{"compound": "W5RuIr4", "space_group": "P4/mmm, tetragonal", "method": "PBEsol", "density of states within about 0.2 eV of the Fermi level [states/eV per atom]": 0.583, "shear modulus (Hill average) [GPa]": 198.4, "Young's modulus (Hill average) [GPa]": 502.2, "elastic constant C11 [GPa]": 721.4, "elastic constant C12 [GPa]": 105.0, "elastic constant C13 [GPa]": 242.0}
{"compound": "Ti3W3Al2", "space_group": "R32, rhombohedral", "system": "(10-10) surface, film thickness 10.2 Å", "method": "r2SCAN", "density of states within about 0.2 eV of the Fermi level [states/eV per atom]": 0.924}
{"compound": "PtAl3", "space_group": "Pnma, orthorhombic", "system": "(010) surface, film thickness 11.5 Å", "method": "r2SCAN+rVV10", "density of states within about 0.2 eV of the Fermi level [states/eV per atom]": 0.262}
{"compound": "Zr3Mn2Au", "space_group": "P4/mmm, tetragonal", "system": "(110) surface, film thickness 6.7 Å", "method": "r2SCAN", "density of states within about 0.2 eV of the Fermi level [states/eV per atom]": 0.755, "spin polarisation near the Fermi level [%]": -24.19, "largest spin moment on one atom [μB]": 3.430}